| Formula | Space group | System | Theory | Remark | Result |
|---|---|---|---|---|---|
| wurtzite gallium nitride | P6₃mc | Wᵢ center, overall spin moment 1 μB when the defect charge is +3, 2 μB when it is +2, metastable arrangement when it is +3 | DD-r2SCAN | such values missed their lab check | emission linewidth at 0 K for electron capture by the +3 charge state 0.42 eV |
| monoclinic hafnium oxide | - | Sn(Hf) center, total magnetic moment 0 μB for q = 0 and 1 μB for q = -1 | r2SCAN meta-GGA | one charge is never the lowest (negative U); the host also self-traps holes; such values missed their lab check | free-to-bound emission linewidth at 0 K (hole capture in charge state -1) 0.61 eV |
| 4H-SiC | P63mc | Pd on Si's site, on the hexagonal site of Si, net spin 3 μB at charge -1 and 2 μB at charge -2 | DD-r2SCAN | such values missed their lab check | emission linewidth at 0 K for electron capture by the -1 charge state 0.34 eV; free-to-bound emission linewidth at 0 K (hole capture in charge state -2) 0.34 eV |
| diamond cubic Si | Fd-3m | C on Si's site next to interstitial Cu, net spin 0 μB at charge +1 and 1 μB at charge 0 | DD-r2SCAN | one charge is never the lowest (negative U); the pair isn't bound at some charges; such values missed their lab check | emission linewidth at 0 K for electron capture by the +1 charge state 0.07 eV; free-to-bound emission linewidth at 0 K (hole capture in charge state 0) 0.08 eV |
| beta-silicon nitride | - | Mg(Si)–V(N) complex, at the N site with 3 Si neighbors (average distance 1.73 Å), spin moment 0 μB in the +1 charge state and 1 μB in the 0 charge state | r2SCAN meta-GGA | a lower electronic state was found; one charge is never the lowest (negative U); such values missed their lab check | emission linewidth at 0 K for electron capture by the +1 charge state 0.64 eV |
| β-Ga2O3 | C2/m | vacancy of Ga, on the Ga site with 4 O neighbours at a mean 1.84 Å, net spin 1 μB at charge 0 and 2 μB at charge -1, in a metastable form at charge 0 | HSE06 hybrid DFT | one charge is never the lowest (negative U); may be a broken-symmetry spin state; such values missed their lab check | emission linewidth at 0 K for electron capture by the 0 charge state 0.61 eV |
| monoclinic zirconia | - | Hg(Zr) center, overall spin moment 1 μB when the defect charge is +1, 0 μB when it is 0, metastable arrangement when it is +1 | DD-r2SCAN | such values missed their lab check | emission linewidth at 0 K for electron capture by the +1 charge state 0.52 eV |